DFT results

ordered HgS$_{0.75}$Te$_{0.125}$Se$_{0.125}$ in Pm / r2SCAN / density: 7.512 g/cm³ / lattice constant a: 7.401 Å / lattice constant b: 4.272 Å / β of the conventional cell: 99.99 ° / mean distance from the Hg site to its 4 nearest neighbours: 2.623 Å
Nb$_5$W$_4$Cr in P4/mmm / r2SCAN / density: 12.65 g/cm³ / mean distance to the nearest neighbour: 2.766 Å / lattice constant a: 3.201 Å / lattice constant c: 16.04 Å / mean distance from the Cr site to its 8 nearest neighbours: 2.723 Å
Mg$_6$SnO$_8$ in Fm-3m, +0.75% (001) biaxial strain / HSE06 / density: 4.164 g/cm³ / mean distance to the nearest neighbour: 2.082 Å / shortest distance from Mg to its first shell of neighbours: 2.120 Å / longest distance from Mg to its first shell of neighbours: 2.151 Å / strain normal to the (001) plane: -0.571 %
WSnPt$_2$S$_8$ in C2/m / r2SCAN / density: 6.056 g/cm³ / mean distance to the nearest neighbour: 2.421 Å / lattice constant a: 12.21 Å / lattice constant b: 7.151 Å / lattice constant c: 7.218 Å / β of the conventional cell: 124.3 °
Ag$_2$TeBr$_6$ in R-3, R-3-type order, 33% pairs of dissimilar atoms / r²SCAN+D3(BJ) / density: 5.577 g/cm³ / mean distance to the nearest neighbour: 2.827 Å / lattice constant a: 7.213 Å / lattice constant c: 32.62 Å
ScPd2Ni in P4/mmm, spins alternating (110) planes / PBEsol / density: 9.159 g/cm³ / mean distance to the nearest neighbour: 2.712 Å
Al2RuCu2 in I4/mmm / PBEsol / density: 7.398 g/cm³ / mean distance to the nearest neighbour: 2.535 Å / lattice constant a: 3.007 Å / lattice constant c: 14.00 Å / mean distance from the Ru site to its 14 nearest neighbours: 2.721 Å
C$_{10}$H$_{10}$CuN$_2$S$_8$ in P-1 / r²SCAN+D3(BJ) / density: 2.000 g/cm³ / mean distance to the nearest neighbour: 1.353 Å / lattice constant a: 7.202 Å / lattice constant b: 7.766 Å / lattice constant c: 15.00 Å / mean distance from the Cu site to its 4 nearest neighbours: 2.223 Å